Simulation summary

With HSE06, we obtain for a Ta substitutional on Hf (TaHf) in polar orthorhombic hafnium dioxide [Pca21, #29] (total magnetic moment 1 μB for q = -4 and 0 μB for q = -5) (remark: an unsure charge correction; such energies were too low in their lab check) a vertical optical ionization energy, electron to the conduction band, initial charge state -5 of 1.12 eV and a vertical emission energy for radiative hole capture at charge state -5 of 4.97 eV.